compound  symmetry  method  volume [Å³ per atom]
monoclinic SnGe3S8  C2/m  BEEF-vdW  22.8
tetragonal Cs2MoOF5  I4mm  hybrid DFT (HSE06)  22.3